{"formula": "α-cristobalite SiO2(101) with 4.9 single silanols per nm²", "case": "N atom (in C8H19MoN2O; bonded to C and Mo; accepting an H bond from O) of the adsorbed product of the step O-Mo(NtBu)2(NMe2)* + H2O → O-Mo(NtBu)2(OH)* + HNMe2 (earlier: Mo(NtBu)2(NMe2)2 binds at O-H and loses NMe2 as HNMe2), coverage 0.61 per nm²", "xc": "HSE06 ΔSCF on r2SCAN+rVV10 geometries", "remark": "not checked against measurements; the product may have lower forms", "core-level N 1s binding-energy shift (relative to N bonded to C and Mo in gaseous Mo(NtBu)2(NMe2)2) [eV]": 0.88}
{"formula": "gas-phase electron-impact dissociative ionization e + Zr(O)H → ZrO⁺ + H + 2e", "xc": "B2GP-PLYP-D3(BJ)//ωB97X-D3(BJ)", "remark": "not checked against measurements", "thermodynamic energy threshold E_thr at 0 K [eV]": 9.46}
{"formula": "non-crystalline Al2O3 carrying 7.2 fluorine atoms per nm² of surface", "case": "O atom (bonded to C, and to Al of the surface) of intact adsorbed HCOOH, at a coverage of 0.90/nm²", "xc": "r2SCAN ΔSCF on r2SCAN+rVV10 geometries", "remark": "its lab check passed, but had no case like this; one small patch, and a learned potential made the glass; the surface is metastable, as it has a lower form", "EB(O 1s) (adsorbate-free surface E_vac = 0, calibrated to one experimental line) [eV]": 540.49, "O 1s chemical shift referenced to the substrate's own O 1s line [eV]": 2.77, "initial-state contribution to the O 1s core-level shift relative to the substrate peak [eV]": 1.76, "relaxation contribution to the O 1s chemical shift with respect to the substrate peak [eV]": 1.01}
{"formula": "H3PO4-promoted hydrolytic cleavage of the Si(OH)2-NH bond (Si–N) in cyclic Si(OH)2NH(SiH2NH) (a cluster model for silicon nitride) in water", "case": "associative pathway, 3 additional explicit waters, etchant concentration 1 mol/L", "xc": "LC-ωPBE-D3(BJ)/SMD//B3LYP-D4", "remark": "this method missed its lab check", "ΔG of the reactant complex vs. separated reactants (25 °C) [kJ mol⁻¹]": 0.5, "activation free energy from the separated reactants to the first transition state (Si–O bond formation) at 25 °C [kJ mol⁻¹]": 12.5, "ΔG for forming the first intermediate, an adduct, from the separate reactants at 25 °C [kJ mol⁻¹]": -29.2, "second-intermediate free energy referenced to the free reactants (adduct, 25 °C) [kJ mol⁻¹]": -23.7, "ΔG(TS2, Si–N cleavage + 2 H transfers) vs. separated reactants at 25 °C [kJ mol⁻¹]": -24.1, "Gibbs free energy change from the separated reactants to the product complex at 25 °C [kJ mol⁻¹]": -107.7}
{"formula": "K single atom on freestanding 1H-MoS2 (monolayer) with a 21.8° tilt grain boundary of 5-7 dislocation cores and S-S bonds", "case": "TS for passing through the sheet", "xc": "r2SCAN+rVV10", "remark": "the spin state depends on the k-mesh", "Hirshfeld spin population of K, N↑ − N↓ [Bohr magnetons]": 0.03, "total magnetic moment [Bohr magnetons]": 5}
{"formula": "unsupported 5-cation-layer HfO2 (101) slab cleaved from the tetragonal P42/nmc phase", "case": "indexed with a = 3.6 Å, b = 3.6 Å, c = 5.2 Å, coverage of 4 HF per 45 Å² on each surface", "xc": "r2SCAN on r2SCAN+rVV10 geometries", "remark": "not checked against measurements; it may have no barrier to the lower form; only metastable", "surface energy (mean of both faces, relative to the crystal and free HF at 0 K) [J/m²]": -1.06, "energy above the monoclinic bulk (space group P21/c), with HF referenced to the free molecule at 0 K [meV per cation]": -147.3, "energy of adsorption on the initially bare film, per HF (negative when energetically favoured) [eV]": -1.655}
{"formula": "amorphous In-Ga-Zn-O (In:Ga:Zn = 2:1:2)", "case": "In atom (neighbours O at 2.03, 2.19, 2.23, 2.33 and 2.42 Å; H at 1.88 Å; nearest metal Ga at 2.96 Å; 1.88 Å from the defect) at an O vacancy holding one H (charge -1; as H on metal; the missing O was bonded to 3 In and 1 Ga; nearest metals Ga at 1.6 Å, In at 2.2 Å, In at 2.4 Å, In at 2.5 Å and Ga at 3.4 Å)", "xc": "DFT (r2SCAN)", "remark": "not checked against measurements; a learned potential made the glass; the structure isn't a minimum in HSE06; it may ionize in a larger cell; metals trap two of the electrons, and in HSE06 such forms are almost never as stable as charge +1; without the cell's charged background, about 0.2 eV higher per unit of positive charge; with the core hole its sign may differ", "ΔEB(In 1s, initial state) with respect to the pristine-film In average [eV]": 0.17, "In 1s binding energy shift without final-state effects, relative to the same atom in the absence of the defect [eV]": 0.56}
{"formula": "ionizing electron–Nb(SH) collision yielding SH⁺ + Nb + 2e in the gas phase", "xc": "PBE0-D3(BJ)//ωB97X-D3(BJ)", "remark": "not checked against measurements", "thermodynamic energy threshold E_thr at 0 K [eV]": 13.90}
{"formula": "atomic F adsorbed on Si(100)-(2×1), with one Cl on each dimer atom", "case": "surface coverage 0.85 /nm²", "xc": "RPBE-D3//r2SCAN+rVV10", "remark": "not checked against measurements; a bond of the surface opens", "E_slab+ads − E_slab − E_ads,free [eV]": -3.51, "binding energy relative to ½ F2 (negative = more stable than ½ F2) [eV]": -2.53}
{"formula": "reaction TiCl4* + Si* → TiCl3* + SiCl* on Si-terminated C54-TiSi2(111) precovered with 8.8 Si per nm²", "case": "supercell area of 1.36 nm²", "xc": "r2SCAN+rVV10//rev-vdW-DF2", "remark": "the same calculation in rev-vdW-DF2 missed its lab check on clean surfaces' barriers; the barrier may be too low, as DFT didn't follow the whole path; DFT didn't follow the whole path", "activation energy Ea (reference: reactants adsorbed separately) [eV]": 0.10}
{"formula": "bare Mo(110)", "case": "H2O adsorbed on a full inhibitor layer of butylphosphonic acid (bound by BuPO3H2 → PC4H10O3* + ½ H2; 5.9 per nm²), 1.54 nm² cell, gas at 10 Pa", "xc": "transition-state theory on optB88-vdW//r2SCAN+rVV10", "remark": "r2SCAN+rVV10 missed its lab check on layers' densities and losses; includes a rearrangement of the surface", "common logarithm of the fraction of sites occupied by the intact molecule at equilibrium at 250 °C, disregarding reactions": -8.5}
{"formula": "unsupported 6-cation-layer Hf0.5Zr0.5O2 (001) slab cleaved from the tetragonal P42/nmc phase", "case": "orientation given in the axes of a 3.6 × 3.6 × 5.2 Å cell, Hf planes alternating with Zr planes, both faces clean", "xc": "r2SCAN+rVV10", "remark": "not checked against measurements", "avg. bond length (cation layer no. 1 from the surface, top/bottom avg.) [Å]": 2.049, "avg. bond length (cation layer no. 2 from the surface, top/bottom avg.) [Å]": 2.110, "avg. bond length (cation layer no. 3 from the surface, top/bottom avg.) [Å]": 2.130}
{"formula": "(10-10) surface of fluorinated wurtzite-type ZnO, 11.9 F atoms/nm²", "case": "ligand transfer F* + GaCl3 → Cl* + GaFCl2, which hands Cl to a top Zn atom (originally bonded to 4 F and 1 O), 1.34 nm² supercell", "xc": "ωB97M-V//r2SCAN+rVV10", "remark": "not checked against measurements; a surface atom is also pulled from its site; the surface is metastable, as it has a lower form", "energy of the adsorbed products relative to the separated reactants, before desorption [eV]": -1.38}
{"formula": "clean TiN(100) surface", "case": "reaction Ru(EtCp)2 → C14H17Ru* + H* (by C-H scission, on the surface's metal atoms; Ru(EtCp)2 = bis(ethylcyclopentadienyl)ruthenium) at a full inhibitor layer of isopropanol (bound by iPrOH → C3H7O* + ½ H2; 5.0 per nm²), less one molecule per cell,, surface cell area 1.78 nm²", "xc": "rev-vdW-DF2//r2SCAN+rVV10", "remark": "not checked against measurements", "ETS − E(separated reactants) [eV]": 1.63, "activation barrier relative to the adsorbed state [eV]": 2.31, "TS energy on the inhibited surface relative to that on the uninhibited surface, each at its best site [eV]": 1.15, "ΔE_rxn (separated reactants → adsorbed products) [eV]": 0.76}
{"formula": "thermal ALD of Ir on Ir(211) from IrCp(CO)2, then H2O", "case": "doses: 10 Pa for 2 s then 100 Pa for 10 s, with 5 s purges", "xc": "a mean-field microkinetic model on rev-vdW-DF2 (worse than guessing on published processes)", "remark": "this model missed its lab check; every site acts as a step edge in the model; the precursor already loosens a ligand as it lands; the model has no sink for the precursor's carbon, so any that stays limits growth; no growth of Ir, with solid C favoured; that may be false, as this functional puts deposition too far uphill; not yet steady", "net Ir gain per ALD cycle at a substrate temperature of 100 °C [atoms/nm²]": 0.054}
{"formula": "Mg-doped monoclinic ZrO2 (P21/c) with Mg on 3.12% of cation sites and charge-compensating vacancies on 1.56% of O sites", "case": "on a (111) polar-phase template at +3% epitaxial strain, in its own energetically favored orientation, one Zr31MgO63 quasirandom configuration", "xc": "r2SCAN+rVV10", "mass density ρ [g cm⁻³]": 5.829, "effective polar phonon wavenumber [1/cm]": 335}
{"formula": "2H-AlN", "case": "point defect P_N, uncharged defects, mean over crystal directions", "xc": "r2SCAN + T-matrix and Boltzmann transport", "remark": "this method missed its lab check", "κL at 300 K with 1 × 10¹⁷ defects/cm³ [W/m·K]": 344, "lattice thermal conductivity at 300 K for a defect concentration of 1 × 10¹⁸ cm⁻³ [W/m·K]": 339, "lattice thermal conductivity (LTC) with 1 × 10^19 defects/cm^3 at T = 300 K [W/m·K]": 300, "lattice thermal conductivity at 300 K for a defect concentration of 1 × 10²⁰ cm⁻³ [W/m·K]": 188, "phononic thermal conductivity at 300 K with 1 × 10²¹ defects per cubic centimetre [W/m·K]": 79.8}
{"formula": "gaseous WCl2Br3", "case": "name: tribromodichlorotungsten", "xc": "binary-encounter-Bethe (BEB) theory on Hartree-Fock orbitals with an ωB97M-V threshold", "remark": "not checked against measurements; its ionization threshold is unsure; Hartree-Fock's electronic state may differ from DFT's", "maximum total electron-impact ionization cross section [Å²]": 21.4, "electron energy at which the ionization cross section peaks [eV]": 67}
{"formula": "Ga2O3(s)", "sg": "C2/m", "case": "etch reaction 1/2 Ga2O3(s) + 3 CH3COOH(g) → Ga(CH3COO)3(g) + 1.5 H2O(g)", "xc": "ωB97M-V//r2SCAN+rVV10", "remark": "only r2SCAN+rVV10 has a lab check's verdict", "ΔE_rxn per atom removed (overall reaction) [eV]": 0.42}
{"formula": "non-crystalline silicon oxycarbide containing 9 atom % C but no H (simulation cell Si42C10O64)", "case": "reaction Si-O + H2 → Si-H + H-O of one molecule with one Si-O bond, final state, one representative site with initial d(Si–O) = 1.63 Å and ∠Si–O–Si = 134°, attacked Si neighbors 4 O, leaving O neighbors 2 Si", "xc": "r2SCAN+rVV10", "remark": "the glass is a bond-switching model", "distance between the attacked Si and the leaving O [Å]": 2.20, "distance between the attacked Si and the attacking H of the molecule [Å]": 1.47, "distance between the molecule's attacking and transferred hydrogen atoms [Å]": 2.47, "distance between the leaving-group oxygen and the transferring hydrogen [Å]": 0.98}
{"formula": "pseudomorphic Pb on clean TaC(100)", "xc": "RPBE", "remark": "the same calculation in r2SCAN+rVV10 missed its lab check on wetting; a layer relaxed to another structure in this method", "film growth energy per atom for monolayer 2, referenced to the relaxed bulk metal [eV]": 0.19}
{"formula": "lanthanum-doped wurtzite Al0.67Sc0.33N (12.5% of cation sites)", "case": "zero stress, one Al26Sc16La6N48 special quasirandom structure (SQS), single-domain", "xc": "hybrid DFT (HSE06)", "remark": "the same calculation in r2SCAN+rVV10 missed its lab check", "piezoelectric coefficient d33 [pm/V]": 20.1, "piezoelectric coefficient d31 [pm/V]": -8.3, "piezoelectric coefficient d15 [pm/V]": -4.7, "effective thin-film piezoelectric constant d33,f, clamped in plane, along c [pm/V]": 10.64}
{"formula": "amorphous In-Zn oxide (In:Zn = 1:2)", "case": "Zn atom (bonded to 4 O at 1.95 to 1.99 Å), defect-free, quenched sample 2", "xc": "LAK on r2SCAN geometries", "remark": "such values missed their lab check; a learned potential made the glass", "⁶⁷Zn quadrupolar coupling constant C_Q [MHz]": 9.5}
{"formula": "surface reaction TiCpCl3(ads) + AlI2(ads) → TiCpCl2(ads) + AlClI2(ads) on Al-terminated γ-TiAl(110)", "xc": "optB88-vdW//rev-vdW-DF2", "remark": "this method puts whole depositions too far uphill", "surface reaction energy ΔE, each adsorbate in its own cell [eV]": -0.84}
{"formula": "O vacancy in the vicinity of the a-SiO2/a-Al2O3 interface", "case": "distance to interface 2 = 1.2 Å, in a-Al2O3, Al coordination number 2", "xc": "hybrid DFT (HSE06)", "remark": "one site in one model; shallow levels aren't counted; includes a wider rearrangement of the stack; a lower structure may be missing", "equilibrium charge state for EF = E_VBM of a-Al2O3 [e]": 2, "stable charge state with the Fermi level at the conduction band minimum of a-Al2O3 [e]": 0.00}
{"formula": "hydroxylated hexagonal La2O3(0001) (10.0 OH nm⁻²)", "case": "reaction O-H* + MoO2Cl2 → O-MoO2Cl* + HCl (first ligand exchange), 1.20 nm² supercell", "xc": "ωB97M-V//r2SCAN+rVV10", "remark": "r2SCAN+rVV10 missed its lab check on barriers; a higher saddle may lie on the way; a lower path may exist; the saddle covers only a later part of the step; the saddle may be that of another motion", "energy barrier measured from the start of the path [eV]": 1.42, "saddle-point energy relative to the separated reactants [eV]": -1.67, "reverse barrier height with respect to an intermediate [eV]": 0.09, "ΔE‡_overall, largest rise from any state to a subsequent one, desorption step included [eV]": 1.67}
{"formula": "an antiparallel bilayer of WS2 in AbA AcA stacking", "case": "sites lettered from the bottom, anions in capitals", "xc": "DFT (LDA)", "remark": "not checked against measurements", "total energy referenced to the AbA BaB-stacked structure [meV per unit cell]": 65.20, "spacing of the atomic planes bounding the van der Waals gap [Å]": 3.630}
{"formula": "gaseous Mo(NMe2)3⁻", "case": "triplet, anion of: tris(dimethylamido)molybdenum", "xc": "r2SCAN-D4//ωB97X-D3(BJ)", "remark": "the singlet is spin-contaminated, so the true gap is probably about twice this", "Eel(S = 0) − Eel(S = 1) [eV]": 0.44}
{"formula": "a-InGaO (In:Ga = 1:1)", "case": "In atom (bonded to 6 O at 2.09 to 2.32 Å), sample 1, generated by quenching, no defect introduced", "xc": "LAK on r2SCAN geometries", "remark": "such values missed their lab check, which had only other elements; a learned potential made the glass", "C_Q (e²qQ/h) of ¹¹⁵In [MHz]": 249}
{"formula": "an isolated pair of neutral Cu and Y atoms", "case": "lowest electronic state found, relative to the separate atoms", "xc": "scalar-relativistic PBE0", "remark": "not checked against measurements", "two-body interaction energy at 1.2 Å separation [eV]": 44.87, "two-body interaction energy at 1.3 Å separation [eV]": 28.25, "two-body interaction energy at 1.4 Å separation [eV]": 17.75, "two-body interaction energy at 1.5 Å separation [eV]": 11.12, "two-body interaction energy at 1.6 Å separation [eV]": 6.924, "two-body interaction energy at 1.8 Å separation [eV]": 2.357}
{"formula": "gaseous HfCl3(OCH2CF3)", "case": "name: trichloro(2,2,2-trifluoroethoxo)hafnium", "xc": "binary-encounter-Bethe (BEB) theory on Hartree-Fock orbitals with an ωB97M-V threshold", "remark": "not checked against measurements; Hartree-Fock's electronic state may differ from DFT's", "total ionisation cross section σ_ion for 12 eV electrons [Å²]": 0.0343, "total ionisation cross section σ_ion for 15 eV electrons [Å²]": 1.15, "total ionisation cross section σ_ion for 20 eV electrons [Å²]": 4.85, "total ionisation cross section σ_ion for 30 eV electrons [Å²]": 10.9, "total ionisation cross section σ_ion for 50 eV electrons [Å²]": 16.8, "total ionisation cross section σ_ion for 70 eV electrons [Å²]": 18.7}
{"formula": "the reaction Mo((CH3)3CN)(N(CH3)2)2* → Mo((CH3)3CN)(N(CH3)2)* + N(CH3)2* on Si-terminated hexagonal MoSi2(10-11)", "xc": "harmonic transition-state theory on r2SCAN+rVV10//rev-vdW-DF2", "remark": "the same calculation in rev-vdW-DF2 missed its lab check on barriers; only an estimate, as no saddle converged", "log10(kf/s⁻¹) at 200 °C": 6.4, "log10(kf/s⁻¹) at 300 °C": 7.6, "log10(kf/s⁻¹) at 400 °C": 8.4, "log10 of the backward rate constant in site⁻¹ s⁻¹ at 300 °C and unit coverages": 0.7}